DFT results

[PET-OMat-S+D3(BJ) (machine-learned potential)] CuSbCl4 in C2/m: volume per atom = 24.5 Å^3/atom
[PW91] InAu₂ in P6₃/mmc, #194, external pressure of 2.5 GPa: theoretical electronic band gap = 0.00 eV
[DFT-PBE] BiSnCuAu in P2/m, #10, under uniaxial strain of -1.6% in the [010] direction: d_max from Au to its first coordination shell = 2.961 angstrom
[HSE06@PBE] ordered In₀.₅Ga₀.₅AlO₃ in R3, #146, under uniaxial strain of +2.4% in the [0001] direction: theoretical electronic band gap = 4.68 eV